Computed values

C interstitial (C_i) near the interface, nitrided SiO₂ on 4H-SiC polar faces, 5.6 Å into the amorphous SiO2 from interface 2, the C face, (000-1), of 4H-SiC against nitrided SiO2, bonded to 2 O + 1 Si at charge +2, bonded to 1 O + 2 Si at charge -2 / TASK (remark: one site in one model; one charge is only metastable; includes a wider rearrangement of the stack; the same calculation in HSE06 missed its lab check) / transition level above valence band of 4H-SiC (+1/0) -0.54 eV